formula	case	functional	remark	log10 of an upper bound on the high-pressure rate constant in s⁻¹ (200 °C)	log10 of an upper bound on the high-pressure rate constant in s⁻¹ (300 °C)	log10 of an upper bound on the high-pressure rate constant in s⁻¹ (400 °C)
the gas-phase reaction SnHI3 → SnI3 + H	-	a collision-limit estimate on PBE0-D3(BJ)	not checked against measurements	-10.7	-5.9	-2.6
gas-phase reaction GaCl3(OH2) → GaCl3 + H2O	-	a collision-limit estimate on PBE0-D3(BJ)	not checked against measurements	8.1	9.5	10.5
gas-phase reaction Pt(CO)3(py) → Pt(CO)2(py) + CO	py: pyridine	a collision-limit estimate on PBE0-D3(BJ)	not checked against measurements	9.6	11.0	12.0
gas-phase reaction GaMe2(hfac) → GaMe2 + hfac	hfac: hexafluoroacetylacetonato	a collision-limit estimate on ωB97M-V//PBE0-D3(BJ)	not checked against measurements	-31.4	-22.2	-15.8